First-principles data

Q: What does HSE give for MgGaAlS3Te (space group P1)?
A: The compression modulus is 40 GPa.

Q: What does MACE-MPA-0 (machine-learned potential) give for PbSbO2I (space group Cmcm, No. 63)?
A: The compression modulus is 39 GPa.

Q: What does PET-OMat-S (machine-learned potential) give for Mn4FeNi15 (space group P4/mmm, No. 123)?
A: The compression modulus is 175 GPa.

Task: estimate the MACE-MPA-0 (machine-learned potential) result for Sr2La2O5 (space group Cmce, No. 64).
Answer: compression modulus 100 GPa

Q: What does EAM (force field) give for Fe3PdPt3Ni2 (space group Cm, No. 8)?
A: The compression modulus is 191 GPa.

Q: What does PET-OMAD-S (machine-learned potential) give for PtCuAl6 (space group Pmmm)?
A: The compression modulus is 104 GPa.

Task: estimate the r2SCAN+D3(BJ) result for RbKGeF6 (space group P3m1, No. 156).
Answer: compression modulus 36 GPa

Task: estimate the GGA-PBEsol result for ZrNb2VN4 (space group Imm2, No. 44).
Answer: compression modulus 312 GPa